First-principles data

Within r²SCAN, AgGe4Ni3Y2 [P-4m2] is found to have a states at the Fermi level per eV per atom of its element (Y 4d) of 0.49, a states at the Fermi level per eV per atom of its element (Ni 3d) of 0.51, a states at the Fermi level per eV per atom of its element (Ag 4d) of 0.088, a states at the Fermi level per eV per atom of its element (Ge 4s) of 0.046 and a states at the Fermi level per eV per atom of its element (Ge 4p) of 0.28.
Hf3ZrCo4 [R-3m] was studied in r²SCAN, where its unscreened plasma energy of free electrons equals 4.42 eV, its lowest plasmon equals 17.86 eV, its sunlight absorbed by an opaque piece equals 50 %, its daylight through a 10 nm film equals 28 %, its width of hyperbolic range equals 0.00 eV and its mean interband ε2 from 800 to 2500 nm equals 18.
Within r²SCAN+rVV10, Cl8H2Rb [C2/m] is found to have a nearest neighbours (H–Cl) of 1.29 Å, a nearest neighbours (Cl–Cl) of 2.06 Å and a nearest neighbours (Rb–Cl) of 3.20 Å.
C9H7BrN2O4 [P21] was studied in r²SCAN+rVV10, where its mean Bader charge (C) equals 0.30 e, its mean Bader charge (H) equals 0.24 e, its mean Bader charge (O) equals -0.84 e, its mean Bader charge (N) equals -0.45 e and its mean Bader charge (Br) equals -0.08 e.
Within r²SCAN, InRu2Sn [P4/mmm] is found to have a states at the Fermi level of 0.31 per eV per atom.
Cu2GaPd4Sr [R-3m] was studied in r²SCAN, where its mean Bader basin volume (Sr) equals 19.0 Å³, its mean Bader basin volume (Pd) equals 19.7 Å³, its mean Bader basin volume (Cu) equals 14.2 Å³ and its mean Bader basin volume (Ga) equals 11.2 Å³.
Within r²SCAN, Ni5Y2Zn5 [Pmmm] is found to have a states at the Fermi level per eV per atom of its element (Y 4d) of 0.83, a states at the Fermi level per eV per atom of its element (Ni 3d) of 0.49 and a states at the Fermi level per eV per atom of its element (Zn 3d) of 0.017.
Within r²SCAN, KSrTbWO6 [F-43m] (remark: 4f levels left out) is found to have an energy above hull of 36 meV/atom, a density of 6.56 g/cm³ and a formation energy with spin-orbit coupling of -2.933 eV/atom.
Within r²SCAN+rVV10, Hg2SeIBr [C2/m] is found to have a field gradient Vzz (Br) of 39.6 ×10²¹ V/m², a field gradient's asymmetry (Br) of 0.09, a quadrupole coupling size (Br) of 296 MHz and a highest NQR line (Br) of 148 MHz.
LiPuS4U2 [P2/m] was studied in r²SCAN, where its magnetic moment equals 0.00 μB/atom.
AuBr2HRb4 [P2/m] was studied in r²SCAN+rVV10, where its electron mass (along b) equals 0.37 m_e, its electron mass (at 2° from the normal to the bc plane) equals 0.70 m_e and its electron mass (at 2° from c) equals 0.91 m_e.
AgAuBiPd [F-43m] was studied in r²SCAN, where its volume equals 19.4 Å³/atom.